Calculated properties

With SevenNet-l3i5 (machine-learned potential), we obtain for neutral O_i in F6 O4 Pb1 Zr3 (Fm-3m, #225) (pure-element reservoirs, 28-atom supercell) a defect formation energy of 3.38 eV.

With GGA-PBE, we obtain for Bi_Si (site 1 of 3) in 6H-SiC (1/24 substitution) (remark: doubtful) a substitution energy of 6.44 eV.

Calculations on In_Ge (site 6 of 6) in ordered Sn0.4Ge0.6 (Cm, #8) (1/18 substitution) with LDA yield a density of states within about 0.4 eV of the Fermi level of 0.133 states/eV per atom.

Calculations on a NaCl-type HfC(001) slab (film 4.7 angstroms in thickness) with GGA-PBE yield a mean distance to the nearest neighbour of 2.211 Å, a distance between the film's outermost nuclei of 2.242 Å and a shortest distance between two atoms of 2.211 Å.

With HSEsol, we obtain for an Al1 In1 O3(11-20) slab (R3m, #160) (film 8.2 angstroms in thickness) a calculated band gap of 2.87 eV.

With GGA-PBEsol, we obtain for Y2ScAlN4 (R3m) a calculated band gap of 0.15 eV.

With LDA, we obtain for an As2 Cd1 Sn1(11-20) slab (R-3m, #166) (film 7.9 angstroms in thickness) a surface energy of 0.73 J/m2.

With PET-OMat-S (machine-learned potential), we obtain for As_Si (site 2 of 2) in Ni1 P4 Si3 (I-42m, #121) (1/12 substitution) a substitution energy of 1.31 eV.